Calculated properties

compound	functional	remark	result
Cr(110) on Al2SiO5(101) (andalusite structure)	r2SCAN+rVV10	this method failed a lab check: a work of adhesion's change between two substrates	work of interfacial separation per unit area 1.51 J/m2; work of adhesion (capped at twice the metal surface energy) 1.51 J/m2; contact angle 121 °
CuAu3(111) (Pm-3m)/ZrCl2(0001) (R3m) stack	r2SCAN+rVV10	this method failed a lab check: work of separation	interface separation energy 0.421 J/m2
Ni3Se2(01-12) (R32)/Ba3W2O9(01-12) (R-3c) stack	r2SCAN+rVV10	this method failed a lab check: work of separation	interface separation energy 0.400 J/m2
SiC(110) (F-43m)/CdZnTe2(112) (P-4m2) [zincblende (110)] stack	r2SCAN+rVV10	-	interface separation energy 1.19 J/m2; d_min (film–substrate) 2.04 Å; interfacial dipole 0.445 eV
TaBO4(110) (I4_1/amd)/ThCl4(101) (I4_1/amd) stack	r2SCAN+rVV10	-	interface separation energy 0.787 J/m2; d_min (film–substrate) 2.20 Å; interfacial dipole -0.276 eV
ScPt3(100) (Pm-3m)/Y2S3(10-1) (P2_1/m) stack	r2SCAN+rVV10	this method failed a lab check: work of separation	interface separation energy 1.75 J/m2
P-31m SrSb2O6(11-20) on P63/mmc MoTe2(0001)	r2SCAN+rVV10	-	interface separation energy 0.357 J/m2; d_min (film–substrate) 3.08 Å; interfacial dipole 0.303 eV
V3Sn(110) (Pm-3n)/Au(110) (Fm-3m) stack, coincidence cell 2	r2SCAN+rVV10	-	interface separation energy 4.61 J/m2; d_min (film–substrate) 2.56 Å; contact potential -1.10 eV
Na(110) (Im-3m)/YGa2(0001) (P6/mmm) stack	r2SCAN+rVV10	-	interface separation energy 1.45 J/m2; d_min (film–substrate) 2.89 Å; contact potential -1.46 eV
VTc(110) (Pm-3m)/Si2N2O(110) (Cmc2_1) stack	r2SCAN+rVV10	this method failed a lab check: work of separation	interface separation energy 2.63 J/m2
BaF2(110) (Fm-3m)/GeTe(11-20) (R3m) stack	r2SCAN+rVV10	-	interface separation energy 0.275 J/m2; d_min (film–substrate) 2.89 Å; interfacial dipole -0.874 eV
Ca3SiO(110) (Pnma)/Ag2SiS3(10-1) (P2_1/c) stack	r2SCAN+rVV10	-	interface separation energy 1.90 J/m2; d_min (film–substrate) 2.42 Å; interfacial dipole -1.09 eV